| compound | system | method | remark | result |
|---|---|---|---|---|
| elementary step Rh(cyclo[C(CH2)CHCHCHCH])(CHD)* → Rh(CHD)* + cyclo[C(CH2)CHCHCHCH]* over Rh(111) | chd: 1,3-cyclohexadiene | rev-vdW-DF2 | this method puts whole depositions too far uphill | reaction energy at infinite separation of the adsorbed species -0.29 eV |
| amorphous SiCN:H dielectric whose H atomic fraction is 39% (represented by Si36N22C28H54) | reaction Si-N + HCl → Si-Cl + H-N of one molecule with one Si-N bond, at one 1.77 Å bond picked for a low transition state, with the attacked Si bonded to 2 N and 2 C, and the leaving N to 1 H and 2 Si at angles of 116° and 118° to the bond | r²SCAN+rVV10 | this method missed its lab check on reaction energies; the glass is a bond-switching model; the molecule falls apart with no barrier; the attacked bond doesn't fully break | reaction energy relative to the gas-phase molecule and the pristine glass (negative = exothermic) -0.90 eV |
| otherwise H-terminated Si(001)-(2×1) with rebonded SB steps | reaction SiH2(g) → SiH2* (addition to dangling bonds; the Si atom bridges the two sites) at the two atoms of the upper terrace's last dimer (bare Si and bare Si), 4.73 nm² cell | HSE06-D3(BJ)//r²SCAN+rVV10 with a ωB97M-V cluster correction | not checked against measurements; a structure isn't fully relaxed | reaction energy ΔE, separated reactants → product -3.50 eV |
| reaction Ru(C2H5)Cp(CO)2* + O* → Ru(C2H4)Cp(CO)2* + OH* on Ru(0001) | - | r²SCAN+rVV10//rev-vdW-DF2 | this method puts whole depositions too far uphill | reaction energy at infinite separation of the adsorbed species -0.86 eV |